Calculated properties

Task: estimate the rev-vdW-DF2 result for C occupying an interstitial site under the Ni-terminated (100) surface of delta-Ni2Si (lattice setting b < a < c, 1.9 × 10¹⁴ C atoms/cm², most stable site at depth 2.15–4.3 Å).
Answer: maximum displacement of the host atoms 0.29 Å and elastic energy of the host crystal 0.72 eV

Task: estimate the rev-vdW-DF2 result for N in a subsurface interstitial site below the Al-terminated (110) face of TiAl in the γ phase (indices of the four-atom cell, the most weakly bound atom of an adsorbed layer of 4.4 N atoms/nm² (3 per cell), with the others left on the surface, most stable site up to 2.15 Å deep).
Answer: magnitude of the largest host-atom displacement from all N in the simulation cell 0.27 Å and host-lattice strain energy per cell due to all N atoms 0.65 eV

Task: estimate the rev-vdW-DF2 result for an adsorbed N atom on ZrSi2(021) with Si termination (axes c < a < b, the most weakly bound atom of an adsorbed layer of 4.9 N atoms/nm² (3 per cell), with the others left on the surface, most stable site).
Answer: magnitude of the largest host-atom displacement from all N in the simulation cell 0.70 Å and host-lattice strain energy per cell due to all N atoms 2.05 eV

Task: estimate the rev-vdW-DF2 result for subsurface interstitial F under the stepped Mo(321) surface (the most weakly bound atom of an adsorbed layer of 10.8 F atoms/nm² (6 per cell), with the others left on the surface, most stable site up to 2.15 Å deep).
Answer: magnitude of the largest host-atom displacement from all F in the simulation cell 0.88 Å and host-lattice strain energy per cell due to all F atoms 3.13 eV

Task: estimate the rev-vdW-DF2 result for F/Co(0001) (ferromagnetic) (2.1 F/nm², most stable site).
Answer: maximum displacement of the host atoms 0.07 Å and elastic energy of the host crystal 0.08 eV

Q: What does rev-vdW-DF2 give for the transition state for diffusion of Si into the Al-terminated θ-CuAl2(001) surface (1.4 Si atoms/nm², between its most stable site on the surface and that 2.15 to 5 Å deep) (remark: the saddle leads to a state with a displaced host atom)?
A: The maximum displacement of the host atoms is 2.35 Å and the elastic energy of the host crystal is 2.75 eV.

Q: What does rev-vdW-DF2 give for atomic H on the N-terminated ε-TaN(10-11) surface (1.2 H/nm², most stable site)?
A: The maximum displacement of the host atoms is 0.04 Å and the elastic energy of the host crystal is 0.05 eV.

Q: What does rev-vdW-DF2 give for interstitial F in the subsurface of Co/Si-terminated CoSi2(110) (least strongly bound atom of the F adlayer (9.9 nm⁻², 8 per cell), lowest-energy site at a depth of 2.15 to 4.3 Å, other adatoms remaining on the surface) (remark: the layer reconstructs the surface, and other reconstructions may be lower; a host atom moved far off its site)?
A: The magnitude of the largest host-atom displacement from all F in the simulation cell is 1.38 Å and the host-lattice strain energy per cell due to all F atoms is 4.78 eV.

Q: What does rev-vdW-DF2 give for an adsorbed Cl atom on IrSi(011) with Si termination (in the b < a < c setting, Cl surface density 1.3 atoms/nm², global-minimum site)?
A: The maximum displacement of the host atoms is 0.19 Å and the elastic energy of the host crystal is 0.14 eV.

Q: What does rev-vdW-DF2 give for the transition state for F diffusion into Al-terminated NiAl(100) (Γ_F = 10.6 nm⁻² (7 atoms per cell), only the most weakly bound adatom displaced, between the most stable site 0–2.15 Å deep and the most stable site 2.15–4.3 Å deep) (remark: run without spin, though it may be magnetic)?
A: The magnitude of the largest host-atom displacement from all F in the simulation cell is 1.14 Å and the host-lattice strain energy per cell due to all F atoms is 2.78 eV.

Q: What does rev-vdW-DF2 give for the barrier-top configuration for N diffusion into stepped Rh(211) (Γ_N = 5.6 nm⁻² (4 atoms per cell), only the most weakly bound adatom displaced, between the most stable site 0–2.15 Å deep and the most stable site 2.15–4.3 Å deep)?
A: The magnitude of the largest host-atom displacement from all N in the simulation cell is 0.48 Å and the host-lattice strain energy per cell due to all N atoms is 1.86 eV.

Q: What does rev-vdW-DF2 give for subsurface interstitial H under the Sc-terminated ScSi(010) surface (axes c < a < b, the most weakly bound atom of an adsorbed layer of 10.3 H atoms/nm² (6 per cell), with the others left on the surface, most stable site up to 2.15 Å deep)?
A: The magnitude of the largest host-atom displacement from all H in the simulation cell is 0.30 Å and the host-lattice strain energy per cell due to all H atoms is 0.89 eV.

Q: What does rev-vdW-DF2 give for the O in-diffusion saddle point at the (111)-oriented Pt surface (Γ_O = 10.6 nm⁻² (5 atoms per cell), only the most weakly bound adatom displaced, between the most stable site 0–2.15 Å deep and the most stable site 2.15–4.3 Å deep) (remark: the layer reconstructs the surface, and other reconstructions may be lower; the saddle leads to a state with a displaced host atom)?
A: The magnitude of the largest host-atom displacement from all O in the simulation cell is 1.58 Å and the host-lattice strain energy per cell due to all O atoms is 4.45 eV.

Task: estimate the rev-vdW-DF2 result for an interstitial O atom beneath the Pd(111) surface (least strongly bound atom of the O adlayer (5.0 nm⁻², 3 per cell), lowest-energy site at a depth of up to 2.15 Å, other adatoms remaining on the surface).
Answer: magnitude of the largest host-atom displacement from all O in the simulation cell 0.67 Å and host-lattice strain energy per cell due to all O atoms 1.19 eV

Q: What does rev-vdW-DF2 give for the transition state for N diffusion into Al-terminated Al3Ta(110) (θ_N = 4.3 nm⁻² (3 atoms/cell), least-bound adatom between its lowest on-surface minimum and its lowest subsurface minimum at depth ≤ 2.15 Å, rest of the adlayer still adsorbed)?
A: The magnitude of the largest host-atom displacement from all N in the simulation cell is 1.47 Å and the host-lattice strain energy per cell due to all N atoms is 2.84 eV.

Q: What does rev-vdW-DF2 give for the transition state for diffusion of B into the Ru(10-10) surface (1.4 B atoms/nm², between its most stable site on the surface and that up to 2.15 Å deep)?
A: The maximum displacement of the host atoms is 0.85 Å and the elastic energy of the host crystal is 1.76 eV.

Task: estimate the rev-vdW-DF2 result for the transition state for diffusion of O into the Si/Ti-terminated C54-TiSi2(131) surface (axes a < b < c, the most weakly bound atom of an adsorbed layer of 5.4 O atoms/nm² (4 per cell), with the others left on the surface, between its most stable site on the surface and that up to 2.15 Å deep) (remark: the saddle leads to a state with another adatom moved).
Answer: magnitude of the largest host-atom displacement from all O in the simulation cell 0.97 Å and host-lattice strain energy per cell due to all O atoms 1.97 eV

Q: What does rev-vdW-DF2 give for the saddle point for F migration into the Si/Ti-terminated (210) surface of TiSi (axes b < c < a, the most weakly bound atom of an adsorbed layer of 10.3 F atoms/nm² (10 per cell), with the others left on the surface, between its most stable site on the surface and that up to 2.15 Å deep)?
A: The magnitude of the largest host-atom displacement from all F in the simulation cell is 0.78 Å and the host-lattice strain energy per cell due to all F atoms is 3.23 eV.

Q: What does rev-vdW-DF2 give for the transition state for diffusion of Si into the Al-terminated Al3Ti(110) surface (1.4 Si atoms/nm², between its most stable site on the surface and that up to 2.15 Å deep) (remark: the saddle leads to a state with a displaced host atom)?
A: The maximum displacement of the host atoms is 1.11 Å and the elastic energy of the host crystal is 2.68 eV.

Task: estimate the rev-vdW-DF2 result for interstitial Cl in the subsurface of Al/Ru-terminated RuAl(110) (Cl: 1.3 at./nm², strongest-binding site 2.15–4.3 Å deep) (remark: metastable, as a structure with a displaced host atom lies lower).
Answer: maximum displacement of the host atoms 1.09 Å and elastic energy of the host crystal 3.15 eV

Task: estimate the rev-vdW-DF2 result for an adsorbed S atom on PtSi(011) with Si termination (in the b < a < c setting, S surface density 1.3 atoms/nm², global-minimum site).
Answer: maximum displacement of the host atoms 0.07 Å and elastic energy of the host crystal 0.05 eV

Q: What does rev-vdW-DF2 give for the transition state for oxygen diffusion into Si-terminated tetragonal WSi2(112) (θ_O = 4.8 nm⁻² (4 atoms/cell), least-bound adatom between its lowest on-surface minimum and its lowest subsurface minimum at depth ≤ 2.15 Å, rest of the adlayer still adsorbed) (remark: the saddle leads to a state with another adatom moved)?
A: The magnitude of the largest host-atom displacement from all O in the simulation cell is 0.93 Å and the host-lattice strain energy per cell due to all O atoms is 2.53 eV.